Calculated properties

| Crystal | Symmetry | Case | Functional | Remark | Result | measured |
|---|---|---|---|---|---|---|
| Cs2MnF6 | #164 | +2% biaxial strain in the (0001) plane | PBEsol | - | cell length a 6.181 Å; lattice constant c 4.905 Å; mass per unit volume 4.448 g/cm3; mean nearest-neighbor separation 2.114 Å; minimum first-shell coordination distance d_min of Cs 3.129 Å | unstrained Cs2MnF6 (K2PtCl6 type, Fm-3m): density 4.068 g/cm³ (X-ray density) |
| V2WSiGe5 | #1 | - | r²SCAN | - | mean atomic volume 14.3 A^3/atom | - |
| ZnHfN2 | #156 | - | LDA | - | enthalpy of formation -1.24 eV/atom | - |
| TiVPtSe6 | #8 | - | r²SCAN+D3(BJ) | - | magnetic moment per atom 0.12 μB per atom | - |
| In3Au2Co2Sb3 | #156 | - | PET-OMat-S (machine-learned potential) | - | enthalpy of formation -0.08 eV/atom | - |
| VPt4Si5 | P3m1 | - | WC | - | electronic DOS in a window of about ±0.2 eV centered on the Fermi energy 0.393 states/eV per atom | - |
| Pd8AuGe2 | #12 | +3% biaxial strain in the (001) plane | r²SCAN | - | distance from Ge to its farthest first-shell neighbor 2.735 Å; lattice strain perpendicular to the (001) planes -3.185 % | - |
| ordered Cd0.4Hg0.6S | #160 | +2.4% uniaxial strain along [1-100] | SOGGA | - | strain energy E_s 2.003 meV atom⁻¹; uniaxial stress (+ tensile, − compressive) 1.161 GPa | - |
| Ru4Ni5 | I4/mmm | on the lattice of Ru4Ir5 | r²SCAN | - | calculated energy gap 0.00 eV | - |
| La2CuP2O | #12 | -1.5% biaxial strain in the (001) plane, other dimensions held | SOGGA | - | electronic DOS in a window of about ±0.4 eV centered on the Fermi energy 0.160 states/eV per atom | - |
| Au7Al3 | #12 | - | MS-B86bl | doubtful: it includes the strain energy of another functional's geometry | enthalpy of formation -0.34 eV/atom | - |
| C10H14O4Pt | #2 | -0.5% biaxial strain in the (001) plane | r²SCAN+rVV10 | - | calculated energy gap 2.56 eV | - |
| CHI3 | #173 | at 8 GPa | HSE06+D3 | - | mean atomic volume 21.5 A^3/atom | - |
| NbCrPt6 | #123 | - | r²SCAN | - | magnetic moment per atom 0.45 μB per atom | - |
| NbRu3O8 | #12 | -1% biaxial strain in the (001) plane | r²SCAN | - | distance from Nb to its farthest first-shell neighbor 1.991 Å; lattice strain perpendicular to the (001) planes 1.480 % | - |
| SrPtSbAs | #2 | - | r²SCAN | doubtful: it includes the strain energy of another functional's geometry | energy per atom referenced to the Amm2 atomic arrangement -10.09 meV atom⁻¹ | - |
| Cd2HgMgTe4 | #8 | - | SCAN+rVV10 | - | calculated energy gap 0.64 eV | - |
| Lu2NiO4 | #69 | - | PBEsol+SOC | - | magnetic moment per atom 0.00 μB per atom | - |
| MgB2GeN4 | I-42m | - | HSE06 | - | compression modulus 261 GPa | - |
| PtNO2F6 | #65 | at 4 GPa | TM | - | magnetic moment per atom 0.10 μB per atom | - |
| Zn3CdHgSeTe4 | Pm | -1.5% uniaxial strain along [010] | PBEsol | - | strain energy E_s 0.830 meV atom⁻¹; uniaxial stress (+ tensile, − compressive) -0.651 GPa | - |
| Mo2Co2Al | #71 | - | HSE06 | - | electronic DOS in a window of about ±0.2 eV centered on the Fermi energy 0.550 states/eV per atom | - |
| MnGaNO | #29 | on the lattice of ZnGaNO | PBEsol | - | photon energy at which the absorption coefficient reaches 10 μm⁻¹ 3.462 eV; index of refraction n for 589 nm light 2.455; index of refraction n for 193 nm light 2.197; k (193 nm) 1.238 | - |
| Ti3MoCu4 | #166 | - | EAM (force field) | - | compression modulus 130 GPa | - |
| Zn4InPbSi2As8 | #38 | +1% uniaxial strain along [010] | SevenNet-l3i5 (machine-learned potential) | - | strain energy E_s 0.435 meV atom⁻¹; uniaxial stress (+ tensile, − compressive) 0.568 GPa | - |
| B2SbAs | #8 | +3% uniaxial strain along [100] | r²SCAN-L | - | reciprocal of the direction-averaged inverse hole effective mass 0.286 mₑ; strain energy E_s 10.12 meV atom⁻¹; uniaxial stress (+ tensile, − compressive) 6.790 GPa | - |
| Pd9NiIn2 | P4/mmm | - | mBEEF | - | magnetic moment per atom 0.19 μB per atom | - |
| 211 MAX phase Zr2AlC | - | - | SevenNet-0 (machine-learned potential) | - | enthalpy of formation -0.68 eV/atom | - |
| Mg4NiPd2Ag | #166 | - | r²SCAN | - | enthalpy of formation -0.43 eV/atom | - |
| Mg2PbHg4Se7 | #160 | at 4 GPa | SG4 | - | mean atomic volume 27.3 A^3/atom | - |
| CoPtNiSi3 | Pmm2 | -3.6% uniaxial strain along [100] | HSE06 | - | electronic DOS in a window of about ±0.2 eV centered on the Fermi energy 0.357 states/eV per atom | - |
| 4H-Ge | - | +3% shear strain between [11-20] and [1-100] | HSE06 | doubtful: the k-mesh, or the interpolation on it, may be too coarse | reflectivity at 589 nm 43.68 %; index of refraction n for 589 nm light 4.816 | unstrained Ge (diamond, Fd-3m): refractive index 4 (300 K) |